Crystal & Case & Functional & Remark & ¹⁷O quadrupolar coupling constant C_Q [MHz] \\
\hline
InGaZnO$_{4}$ with an amorphous structure & O atom (bonded to 1 Ga and 3 Zn; 3.40 Å from the defect) at an O vacancy (charge 0; the missing O was bonded to 3 In and 1 Zn; nearest metals In at 1.5 Å, In at 2.0 Å, In at 2.4 Å, Zn at 2.5 Å and Zn at 3.1 Å) & HSE06 on r²SCAN geometries & such values missed their lab check; a learned potential made the glass & -2.16 \\